Q: What does DFT (LDA) give for a (110)-oriented Ti$_2$PtZn surface (P4mm, No. 99) (9.1 Å thick film)?
A: The average DOS within approximately ±0.2 eV of the Fermi level is 0.851 states/eV per atom.

Task: estimate the DFT (LDA) result for In$_2$Bi (P$\bar{6}$m2, No. 187).
Answer: average DOS within approximately ±0.2 eV of the Fermi level 0.463 states/eV per atom and mean Fermi speed 10.02 10⁵ m/s

Q: What does DFT-PBEsol give for a (11-20) film of WP (≈10-Å-thick layer)?
A: The average DOS within approximately ±0.2 eV of the Fermi level is 0.721 states/eV per atom.

Q: What does DFT (LDA) give for a (11$\bar{2}$0)-oriented TiCrC$_2$ surface (R$\bar{3}$m, No. 166) (4.4 Å thick film) (remark: doubtful)?
A: The average DOS within approximately ±0.2 eV of the Fermi level is 0.591 states/eV per atom.

Task: estimate the DFT (LDA) result for a (001)-oriented B1 ZrC surface (9.4 Å thick film).
Answer: average DOS within approximately ±0.2 eV of the Fermi level 0.164 states/eV per atom

Q: What does DFT-PBE give for a (001) film of NiH (~9 Å thick, outermost Ni replaced by V)?
A: The average DOS within approximately ±0.2 eV of the Fermi level is 0.690 states/eV per atom.

Task: estimate the DFT-PBE result for a (111)-oriented L12 Fe$_3$Pt surface (Pm$\bar{3}$m, No. 221) (4.3 Å thick film).
Answer: average DOS within approximately ±0.2 eV of the Fermi level 1.174 states/eV per atom, spin polarization P close to the Fermi level -63.65 % and maximum spin magnetic moment on a single atom 2.994 μ_B

Q: What does DFT-PBE give for a (001)-oriented Ta$_2$VSi$_6$ surface (C222, No. 21) (19.6 Å thick film)?
A: The average DOS within approximately ±0.2 eV of the Fermi level is 0.631 states/eV per atom.

Q: What does DFT-PBE give for a (010)-oriented Ti$_2$PtNiSi$_2$ surface (P2$_1$/m, No. 11) (7.4 Å thick film)?
A: The average DOS within approximately ±0.2 eV of the Fermi level is 0.847 states/eV per atom.

Q: What does DFT-r2SCAN give for a sheet of NbO$_2$ (P6$_3$/mmc, No. 194) (3-layer stack)?
A: The average DOS within approximately ±0.2 eV of the Fermi level is 0.749 states/eV per atom.

Q: What does RPBE give for Ag?
A: The average DOS within approximately ±0.2 eV of the Fermi level is 0.283 states/eV per atom and the mean Fermi speed is 13.76 10⁵ m/s.

Task: estimate the DFT-PBE result for a (11$\bar{2}$0)-oriented VWCN surface (R3m, No. 160) (7.5 Å thick film).
Answer: average DOS within approximately ±0.2 eV of the Fermi level 0.626 states/eV per atom

Task: estimate the DFT-r2SCAN result for MnP-type PdSi.
Answer: average DOS within approximately ±0.2 eV of the Fermi level 0.220 states/eV per atom

Q: What does DFT (LDA) give for a sheet of NbMoSe4 (Cm) (2 layers)?
A: The average DOS within approximately ±0.2 eV of the Fermi level is 0.634 states/eV per atom.

Q: What does DFT-r2SCAN give for a (110)-oriented TaTiRu$_2$ surface (P4/mmm, No. 123) (4.4 Å thick film)?
A: The average DOS within approximately ±0.2 eV of the Fermi level is 0.703 states/eV per atom.

Task: estimate the DFT (LDA) result for a (111)-oriented CaF2-type CoSi$_2$ surface (12.4 Å thick film).
Answer: average DOS within approximately ±0.2 eV of the Fermi level 0.538 states/eV per atom